First-principles data

According to ωB97M-V//PBE0-D3(BJ), the gas-phase reaction BH2(NMe2) → BH2 + NMe2 (remark: not checked against measurements) has a bond dissociation enthalpy at 298 K of 559.2 kJ/mol, a Gibbs energy of reaction at 298 K and 1 bar of 504 kJ/mol, a Gibbs energy of reaction at 500 K and 1 bar of 467 kJ/mol and a Gibbs energy of reaction at 700 K and 1 bar of 431 kJ/mol. At the r2SCAN with HSE06 band edges level, As on Al's site in α-Al2O3 [R-3c] (remark: a further charge may be stable) shows a highest stable charge of 2 e and a lowest stable charge of -4 e. According to r²SCAN, B on Al's site next to a vacancy of N in wurtzite AlN [P63mc] (charge +3, atom: N with 1 B at 1.53 Å and 3 Al at 1.97 to 1.98 Å, 1.5 Å from the defect) has a Bader charge of N (ground state) of -2.34 e and a change in the Bader charge of N (from the perfect crystal) of 0.06 e. According to r2SCAN+rVV10, a C atom (bonded to F and 2 C, and to Ir of the surface; one of 2 alike) of intact adsorbed hexafluorobutadiene on Ir(111) with a quarter monolayer of O adsorbed at fcc hollows in a (2×2) pattern (at a coverage of 0.98/nm²) (remark: at best metastable, as a reacted form is lower; a bond of the surface opens) has a bond length C-F of 1.36 Å, a shortest bond length C-C of 1.43 Å, a longest bond length C-C of 1.53 Å, a bond length C-Ir (to the surface) of 2.10 Å and a height above the adsorbate-free surface's top heavy atom of 1.0 Å. According to RPBE-D3//r2SCAN+rVV10, hexafluorobutadiene adsorbed on fluorinated monoclinic HfO2(001), with 7.6 bridging F per nm² (coverage 0.95 per nm², intact) (remark: not checked against measurements; one of several forms of this termination; the surface is metastable, as it has a lower form; at best metastable, as a reacted form is lower in r2SCAN+rVV10) has an adsorption energy (negative if bound) of 0.30 eV. According to GGA-PBEsol, Hf-alloyed SrTiO3 perovskite with 1 Hf on the Ti sublattice per 4 formula units ((111) film at 0% biaxial strain, space group P1, pseudocubic axes a ≤ b ≤ c, single domain at 0 K and fixed strain) (remark: the same calculation in r2SCAN+rVV10 missed its lab check; for one orientation of the dopants; seems to include a switch that may be irreversible; the cell is polar, so this may be a frozen ferroelectric's response; r2SCAN+rVV10 missed a lab check of how strain shifts anatase's soft mode; omits the quantum motion that keeps real SrTiO3 non-polar) has a polarization induced by 1 MV/cm (normal to the film, in the softer sense) of 23.73 μC/cm² and an energy density stored at 1 MV/cm (normal to the film, in the softer sense) of 6.66 J/cm³. At the CCSD(T)//ωB97X-D3(BJ) level, the gas-phase dissociative electron attachment e⁻ + SiH3(CH2tBu) → SiH3⁻ + CH2tBu (remark: not checked against measurements) shows a thermochemical threshold energy at 0 K of 2.24 eV. At the HSE level, substitutional nitrogen (N_O) with additional fluorine near the a-Al2O3/a-InGaZnO4 heterointerface (0.2 Å deep in a-InGaZnO4, measured from interface 1) (remark: one site in one model; shallow levels aren't counted; includes a wider rearrangement of the stack; its depth differs with its charge) shows a stable charge across the gap of amorphous InGaZnO4 of 4 e. According to optB88-vdW//rev-vdW-DF2, Al(N(CH3)3)* → Al* + N(CH3)3* on Al/Sc-terminated Al3Sc(111) (remark: the same calculation in rev-vdW-DF2 missed its lab check) has an activation barrier from the adsorbed reactant of 0.60 eV. At the ωB97M-V/C-PCM//B3LYP-D4 level, the reaction SiH(SiH3)2-SiH3 + NH2O⁻ (Si-Si cleavage, aqueous, Si cluster model) (with 3 extra explicit water molecules and 1 M etchant, via an associative route other than the lowest route identified) (remark: this method missed its lab check) shows a Gibbs energy barrier at 25 °C (largest rise from the reactants or any minimum reached first) of 75.5 kJ/mol. According to r2SCAN with a full core hole, an O atom (neighbours Zn at 1.86 Å (which has 4 O), Zn at 1.91 Å (4 O), In at 2.11 Å (5 O)) in amorphous InGaZnO4 of low density (5.24 g/cm³) (defect-free, quenched sample 3, 1 eV broadening, energy scale calibrated to ZnO's measured peak) (remark: not checked against measurements; a learned potential made the glass) has a peak cross-section of the O K-edge absorption (1st of 2 peaks) of 0.90 Mb and a peak cross-section of the O K-edge absorption (2nd of 2 peaks) of 0.96 Mb. At the PBE0-D3(BJ)//ωB97X-D3(BJ) level, gaseous IrF5⁺ (quartet, cation of: iridium pentafluoride) (remark: the doublet is spin-contaminated, so the true gap may differ much) shows an electronic energy of the doublet relative to the quartet of 0.44 eV. According to CCSD(T)//ωB97X-D3(BJ), the gas-phase dissociative ionization e⁻ + TaO2I → TaO2 + I⁺ + 2 e⁻ (remark: not checked against measurements; includes a large, rough spin-orbit shift) has a thermochemical threshold energy at 0 K of 13.41 eV. At the harmonic transition-state theory on r2SCAN+rVV10//rev-vdW-DF2 level, SiHN(CH3)2* → SiN(CH3)2* + H* on the Si-terminated tetragonal MoSi2(112) surface (remark: the same calculation in rev-vdW-DF2 missed its lab check on barriers; the surface itself rearranges; a lower path, on which other bonds change too, may exist; the barrier may be too low, as DFT didn't follow the whole path) shows a log10 of the forward rate constant in s⁻¹ (200 °C) of 4.0, a log10 of the forward rate constant in s⁻¹ (300 °C) of 5.8 and a log10 of the forward rate constant in s⁻¹ (400 °C) of 7.0. At the r2SCAN with HSE06 band edges level, a substitutional titanium impurity at the gallium site in wurtzite GaN [P63mc, hexagonal] (remark: a further charge may be stable; this method missed its lab check) shows a highest stable charge of 1 e and a lowest stable charge of 0.00 e. According to r²SCAN, a Ga atom (bonded to 5 O; 3.90 Å from the defect) at interstitial H (charge -1; as H on metal; nearest metals Ga at 1.5 Å, Ga at 1.8 Å, Ga at 3.0 Å, Ga at 3.1 Å and Ga at 3.2 Å) in amorphous gallium-zinc oxide (5:1 Ga:Zn) (remark: not checked against measurements; a learned potential made the glass; usually not the lowest form at this charge; without the cell's charged background, about 0.2 eV higher per unit of positive charge; with the core hole its sign may differ) has an initial-state Ga 1s binding-energy shift (relative to its element's mean in the defect-free film) of -0.44 eV and an initial-state Ga 1s binding-energy shift (relative to the same atom without the defect) of -0.50 eV. At the BEEF-vdW on rev-vdW-DF2 geometries level, an ordered monolayer of the carboxylic acid C9H18O2 (R-COOH → RCOO* + ½ H2, R = octyl) on clean Co(0001) single-crystal surface (remark: this kind of calculation missed its lab check) shows a packing density with the lowest energy per molecule (out of 3.81, 4.76 and 5.44) of 3.81 molecules/nm². According to DD-r2SCAN, a complex of a vacancy on the silicon sublattice and a substitutional carbon impurity at the silicon site in zinc blende SiGe [F-43m, cubic] (ordered compound, not a random alloy, M_tot(q = -1) = 1 μB, M_tot(q = -2) = 0 μB) (remark: the spin is unsure; the same atoms are lower as another defect; a lower electronic state was found; such values missed their lab check) has a vertical emission energy if radiative (electron capture at charge -1) of 0.11 eV, a vertical photoionization energy (electron release from charge -2) of 0.48 eV, a vertical emission energy if radiative (hole capture at charge -2) of 0.62 eV and a vertical photoionization energy (hole release from charge -1) of 0.99 eV. At the rev-vdW-DF2 level, the reaction cyclo[CH(SiCl2)CHCHCHCH]* → cyclo[CH(SiCl)CHCHCHCH]* + Cl* on Co/Si-terminated CoSi(100) (remark: this method missed its lab check) shows an activation barrier from the adsorbed reactant of 0.11 eV. According to r²SCAN, an O atom (neighbours Ga at 1.86 Å (which has 4 O), Zn at 1.99 Å (4 O), Zn at 2.08 Å (4 O), Zn at 2.15 Å (3 O); 3.47 Å from the defect) at an O vacancy (charge +1; the missing O was bonded to 4 Zn; nearest metals Zn at 1.8 Å, Zn at 2.4 Å, Zn at 2.5 Å, Zn at 2.5 Å and Ga at 3.2 Å) in amorphous gallium-zinc oxide (1:2 Ga:Zn) (remark: a learned potential made the glass; this form is never the stable one in HSE06) has a net s spin on the atom (in its PAW sphere) of 0.007 electrons and a net p spin on the atom (in its PAW sphere) of 0.029 electrons. At the rev-vdW-DF2 with spin-orbit coupling level, a 4-layer stack of InSe in AbbA BccB AbbA BccB stacking (sites lettered from the bottom, anions in capitals, doped by two symmetric gates, carriers at 300 K, atoms held fixed, steps are vacuum above minus below, each extrapolated to the plane midway between the outermost atoms) (remark: the same calculation in r2SCAN+rVV10 missed its lab check) shows an electrostatic potential step with 3×10¹³ holes per cm² of -6.7 mV, an electrostatic potential step with 1×10¹³ holes per cm² of -7.6 mV, an electrostatic potential step with 0.3×10¹³ holes per cm² of -8.3 mV, an electrostatic potential step with no carriers of -8.7 mV, an electrostatic potential step with 0.3×10¹³ electrons per cm² of -8.5 mV and an electrostatic potential step with 1×10¹³ electrons per cm² of -8.0 mV. According to rev-vdW-DF2, a layer of atomic F on the Ni/Si-terminated NiSi(111) surface (axes b < a < c, 5.2 F atoms/nm²) (remark: this method missed its lab check on pure metals) has a mean adsorption energy per F atom (F taken from gaseous HF minus ½ H2, negative if exothermic) of -1.60 eV. According to rev-vdW-DF2, SiBr4* on Si-terminated Mo5Si3(110) (remark: this method missed its lab check on binding energies) has a harmonic free energy of adsorption at 10 Pa (200 °C) of 0.77 eV, a harmonic free energy of adsorption at 10 Pa (300 °C) of 1.02 eV and a harmonic free energy of adsorption at 10 Pa (400 °C) of 1.27 eV. According to ωB97M-V//ωB97X-D3(BJ), gaseous CaF2 (name: calcium difluoride) (remark: not checked against measurements) has a vertical ionization energy of 11.96 eV, an adiabatic ionization energy of 10.89 eV, a vertical electron affinity of 0.43 eV, an adiabatic electron affinity of 0.61 eV and an anion vertical detachment energy of 0.77 eV.